LiSmS₂ [R-3m, no. 166] by r2SCAN+rVV10 => volume 21.2 Å³ per atom
Rb₂PtTe₂ [Immm, no. 71] by GGA-PBE => formation energy -0.81 eV per atom
W₃P [I-42m, no. 121] by r²SCAN => calculated band gap 0.00 eV [measured: W3P (I-4): band gap = 0 eV (a metal, no gap)]
Mn6GaGe [I-4m2] by r²SCAN => formation energy -0.14 eV per atom
SrNiF6 [R-3m] by GGA-PBE => net magnetic moment 0.00 μB per atom
tellurium [Cmcm, no. 63] by GGA-PBE => formation energy 0.11 eV per atom [measured: Te (amorphous): formation enthalpy = 2.7 kcal/mol (298 K)]
CoAsO₄ [P2₁/c, no. 14], NSP calculation by r2SCAN+U => volume 8.9 Å³ per atom
Sr₅Ge₃ [I4/mcm, no. 140] by r²SCAN => formation energy -0.66 eV per atom
scandium arsenide [F-43m, no. 216] by HSE06 => net magnetic moment 0.00 μB per atom
Bi₂TeO₆ [P2₁/c, no. 14] by GGA-PBEsol => volume 13.2 Å³ per atom
SrCr₂UO₆ [Pmn2₁, no. 31] by r²SCAN => largest atomic moment 2.32 μB, magnetisation 0.20 T, lead of parallel spins over the best other order -37 meV per magnetic atom
BiGaO3 [Cm] by vdW-DF3-opt2 => volume 13.2 Å³ per atom
Sr₃Pb₂Mn₅O₁₅ [R-3, no. 148] by r2SCAN+U => formation energy -2.12 eV per atom
Cs₃YBr₆ [P2₁/c, no. 14] by r2SCAN+rVV10 => volume 42.1 Å³ per atom
FeIrSeCl5 [P-1] by r2SCAN+U+rVV10 => volume 23.8 Å³ per atom
BaNiH₃ [Pm-3m, no. 221] by r²SCAN => shear modulus 37 GPa, Young's modulus 96 GPa
Mg2NbN3 [C2/c] by r²SCAN => formation energy -1.21 eV per atom
CuPd₂Cl₆ [C2/m, no. 12] by r2SCAN+rVV10 => density 3.94 g/cm³, energy above competing phases 35 meV/atom, cohesive energy 3.03 eV/atom
Y₂BiSb [R-3m, no. 166] by r²SCAN => volume 30.7 Å³ per atom
La₂Mn₂GeO₇ [P-42₁m, no. 113] by r²SCAN => density 5.48 g/cm³, energy above competing phases 59 meV/atom, cohesive energy 5.86 eV/atom
KLuHf₂O₆ [P2₁/m, no. 11] by GGA-PBE => density 8.37 g/cm³, cohesive energy 6.81 eV/atom
AgFeCl₆ [P-1, no. 2] by r2SCAN+rVV10 => calculated band gap 0.53 eV
CeNiSi [I41md] by r²SCAN => largest atomic moment 0.53 μB, magnetisation 0.12 T, size of the spin polarisation at Fermi level 38 %, lead of parallel spins over the best other order 6 meV per magnetic atom
CaNi₅Si₃ [Cm, no. 8] by r²SCAN => density 5.44 g/cm³, energy above competing phases 236 meV/atom, cohesive energy 4.74 eV/atom, states at Fermi level 0.51 per eV per atom
Cs₂HgGe₄ [Pmmn, no. 59] by r2SCAN+rVV10 => shear modulus 8 GPa, Young's modulus 21 GPa
LiSbS2 [Pnma] by HSE06 => calculated band gap 2.37 eV
Zr2Os2Rh3B4 [Fmmm] by r²SCAN => formation energy -0.56 eV per atom
Rb₂CuPdCl₆ [P2₁, no. 4] by r2SCAN+rVV10 => largest atomic moment 0.58 μB, magnetisation 0.04 T, lead of parallel spins over the best other order 0.0 meV per magnetic atom
MgAgAu [P6₃/mmc, no. 194] by r²SCAN => density 10.35 g/cm³, energy above competing phases 38 meV/atom, cohesive energy 3.04 eV/atom, states at Fermi level 0.29 per eV per atom
Cd(NH₂)I [Pmma, no. 51] by optB86b-vdW => calculated band gap 2.23 eV
CsBiMn4Cl6 [F-43m] by r2SCAN+U+rVV10 => largest atomic moment 4.38 μB, magnetisation 0.00 T, lead of parallel spins over the best other order -22 meV per magnetic atom
LiYSn [P6₃mc, no. 186] by optB86b-vdW => volume 22.7 Å³ per atom